Calculated properties

Sr4Zr3PbO12 in Im-3m by HSE06 => calculated band gap 4.35 eV